First-principles data

Formula, Space group, Method, Elastic stiffness coefficient c44 [GPa], Poisson's ratio (Hill), Longitudinal sound speed in the polycrystalline material [km s⁻¹], Transverse sound velocity vt of the polycrystalline aggregate [km s⁻¹], Debye temperature (elastic) [K]
NbW2Mo5, I4/mmm, PET-OMAD-S (machine-learned potential), 80.73, 0.334, 5.546, 2.767, 369.5